DFT results

Within ωB97M-V//ωB97X-D3(BJ), the gas-phase dissociation Mo(NtBu)2Me⁺ → Mo(NtBu)2⁺ + CH3 (remark: not checked against measurements) is found to have a ΔE of dissociation at 0 K of 2.63 eV.
Within ωB97M-V//ωB97X-D3(BJ), the gas-phase dissociation Mn(OAc)⁺ → Mn + OAc⁺ (rearranged) (remark: not checked against measurements) is found to have a ΔE of dissociation at 0 K of 4.23 eV.
the gas-phase dissociation CF3C≡CF⁻ → C3F3⁻ + F (parent molecule: tetrafluoropropyne) was studied in ωB97M-V//ωB97X-D3(BJ) (remark: not checked against measurements), where its ΔE of dissociation at 0 K equals 3.62 eV.
the gas-phase dissociation Ge(CH2Ph)Cl3⁻ → GeCl3⁻ + CH2Ph was studied in ωB97M-V//ωB97X-D3(BJ) (remark: not checked against measurements), where its ΔE of dissociation at 0 K equals 0.39 eV.